Simulation summary

formula & symmetry & system & functional & computed band gap [eV] & observed \\
\hline
TlCu2InCl6 & R-3 & - & GW (G0W0@HSE06) & 3.5 & - \\
Ga5InP5Sb & #156 & +2.4% equibiaxial strain in (0001), other strain components zero & r²SCAN+SOC & 0.0 & - \\
C2In2WZr3 & #156 & - & HSE06 & 0.0 & - \\
Bi2GeO5 & #36 & - & HSE06 & 3.8 & Bi2GeO5 (orthorhombic, Cmc21): optical gap 3.35 eV (powder, nanostructure, from absorption edge near 370 nm, nanosheet microflowers, UV-vis diffuse reflectance) \\
CN3TaZr3 & #99 & - & HSE06 & 0.0 & - \\
GaLa2Pt & #123 & - & TM & 0.0 & - \\
Al7GaS14Sr2 & #1 & - & PBEsol & 2.8 & - \\
Cu2Si & #225 & - & HISS & 0.0 & - \\
K2NbF4 & I4/mmm & - & r²SCAN-L & 0.0 & - \\
ordered MgS0.5Se0.5 & #166 & ε_biax = +1% in the (0001) plane & evGW0@r²SCAN & 3.6 & - \\
B2CoLaRu & #119 & - & AM05 & 0.0 & - \\
CdZn2Te3 & Cc & +1.5% biaxial strain in the (001) plane & MN15-L & 1.4 & - \\
CsLiTeBrCl5 & P1 & - & LAK & 3.3 & - \\
HfPt3S8 & P-3m1 & -3% biaxial strain in the (0001) plane & SG4 & 0.3 & - \\
ordered Sn0.5Si0.5O2 & #88 & - & HISS & 5.1 & - \\
O6SeTe & #148 & 1:1 superlattice & HSEsol & 2.5 & - \\
AgIn2LiSe4 & #82 & - & DD-r²SCANH & 2.1 & - \\
F4LuS4Sc3 & #107 & - & PBE0+SOC & 2.4 & - \\
Ga2Al4N5P & P3m1 & +0.75% biaxial strain in the (11-20) plane & HSEsol+SOC & 0.0 & - \\
ordered NaBr0.5Cl0.5 & #123 & 1:1 superlattice & HSE06 & 5.8 & - \\
MgGa2SiN4 & I-42m & - & PBEsol & 2.8 & - \\
NiSrZn2 & #160 & with the lattice vectors of SrNiCu2 & HSE06 & 0.0 & - \\
BaSr3SnGe3 & Pmm2 & - & MS-PBEl & 0.0 & - \\
tetragonal CuO2Sr & - & [110] axis strained by +3.6%, remaining dimensions unchanged & HSE06 & 0.0 & unstrained CuO2Sr (phase not stated): optical gap 1.8 eV (charge-transfer gap) \\
WSTe & R3m & -1.5% biaxial strain in the (0001) plane & HSE06+D3(BJ) & 1.1 & - \\
bismuth orthoniobate & #5 & with the lattice vectors of BiVO4 & HSE06 & 4.8 & unstrained BiNbO4 (phase not stated): band gap 3.5 eV \\
Ru4Si3Zr & #123 & with the lattice vectors of ZrRu4Al3 & HSE06 & 0.0 & - \\
BaLi2O4Ti & #121 & - & r2SCAN & 5.1 & - \\
Cl6PRb & #12 & - & HSE06 & 3.3 & - \\
Cu2InLaO4 & #164 & ε_biax = -3% in the (0001) plane & r2SCAN & 0.8 & - \\
distrontium silicate & #139 & with the lattice vectors of Ca2SiO4 & LAK & 4.7 & - \\
Ba2MnO6Ti & #225 & with the lattice vectors of Ba2ZrMnO6 & PBEsol+DMFT & 1.7 & - \\